Simulation summary

AgCuMg2Sb2 (No. 120)
functional: r²SCAN
shear modulus: 30 GPa
Young's modulus: 78 GPa

ottemannite Sn2S3 (Pnma)
functional: r²SCAN+rVV10
free path beyond which half of the heat is carried at 300 K by the Boltzmann equation in r2SCAN: 13.7 nm
mean lattice thermal conductivity with one isotope of each element at 300 K by the Boltzmann equation in r2SCAN: 2.09 W/(m K)
share of the heat-carrying phonons' scattering that is by four-phonon collisions at 300 K by the Boltzmann equation in r2SCAN: 11.4 %
lattice thermal conductivity in its best direction at 300 K by the Boltzmann equation in r2SCAN: 4.42 W/(m K)

ZnRb4P2 (No. 166)
functional: HSE
calculated band gap: 1.48 eV

SiSeS (No. 154)
functional: r²SCAN
density: 1.95 g/cm³
energy above competing phases: 31 meV/atom
cohesive energy: 3.99 eV/atom
measured: SiSeS (phase not stated): density = 2.67 g/cm³ (orthorhombic, shock-synthesised, X-ray density)

CdZn3C4N8 (No. 5)
functional: HSE
calculated least direct gap: 4.80 eV

Ru2ScSb (1 1 0) surface (No. 225)
functional: GGA-PBEsol
surface energy: 1.92 J/m²

W2O3 (tungsten sesquioxide) (No. 167)
functional: r²SCAN+U
density: 11.84 g/cm³
energy above competing phases: 275 meV/atom

Zn3Al (R-3m)
functional: r²SCAN
formation energy: 0.03 eV per atom

Mg2Zn3Br6O8H8 (No. 2)
functional: r²SCAN+rVV10 with independent particles and HSE06's gap, at 589 nm
birefringence at 589 nm, if that lies below the direct gap: 2.352
refractive index at 589 nm, if that lies below the direct gap: 2.71

Ti2ZrO3 (No. 189)
functional: r²SCAN+U
density: 5.71 g/cm³
states at Fermi level: 0.031 per eV per atom

Cu2Pb3O4 (No. 128)
functional: r²SCAN+U
volume: 19.1 Å³ per atom

Cd2OS (I-42d)
functional: HSE
calculated band gap: 1.32 eV

Zn3Si4H4Br6 (P-3m1)
functional: HSE
calculated band gap: 2.11 eV

Lu4Ba3O9 (No. 146)
functional: r²SCAN
formation energy: -3.49 eV per atom

Tm3S4 (2 1 0) surface (No. 47)
functional: r²SCAN+rVV10
work function: 3.30 eV

CuAlTe2 (copper aluminium ditelluride) (No. 122), temperature: 300
functional: Boltzmann equation in PET-MAD, on a structure that the potential relaxed and DFT didn't
mean lattice thermal conductivity at 300 K by the Boltzmann equation in a learned potential: 10.58 W/(m K)
lattice thermal conductivity in its best direction at 300 K by the Boltzmann equation in a learned potential: 10.74 W/(m K)
lattice thermal conductivity in its worst direction at 300 K by the Boltzmann equation in a learned potential: 10.27 W/(m K)
ratio of the best direction's lattice thermal conductivity to the worst's at 300 K by the Boltzmann equation in a learned potential: 1.05
mean lattice thermal conductivity with one isotope of each element at 300 K by the Boltzmann equation in a learned potential: 10.82 W/(m K)
mean width of the phonons, as a share of their frequency, at 300 K by the Boltzmann equation in a learned potential: 1.01 %
measured: thermal conductivity = 0.0325 W/(cm K), or 3.25 W/(m K) (chalcopyrite)